Computed values

Al3ZnTi2 (Cmmm) by r2SCAN meta-GGA → electron occupation of the 3d subshell per titanium atom 3.1, centroid of the occupied Ti 3d PDOS (EF = 0) -1.60 eV, electron occupation of the 3d subshell per zinc atom 9.9, centroid of the occupied Zn 3d PDOS (EF = 0) -7.65 eV, electron occupation of the 3p subshell per aluminum atom 2.5, centroid of the occupied Al 3p PDOS (EF = 0) -3.44 eV
PtCo3La2As4 (P-4m2) by r2SCAN meta-GGA → electron occupation of the 5d subshell per lanthanum atom 2.3, electron occupation of the 4f subshell per lanthanum atom 0.2, centroid of the occupied La 4f PDOS (EF = 0) -1.92 eV, electron occupation of the 3d subshell per cobalt atom 7.9, centroid of the occupied Co 3d PDOS (EF = 0) -1.82 eV, electron occupation of the 5d subshell per platinum atom 9.0
Ba2InTiSe5 (Cmc21) by r2SCAN+rVV10 → electron occupation of the 5p subshell per barium atom 6.0, Ba 5p-band center vs. VBM (occupied states) -13.24 eV, electron occupation of the 5s subshell per indium atom 1.0, In 5s-band center vs. VBM (occupied states) -7.08 eV, electron occupation of the 5p subshell per indium atom 1.7, electron occupation of the 3d subshell per titanium atom 2.6
Ni2IrSb6 (P-31m) by r2SCAN meta-GGA → electron occupation of the 5p subshell per antimony atom 3.3, centroid of the occupied Sb 5p PDOS (EF = 0) -3.22 eV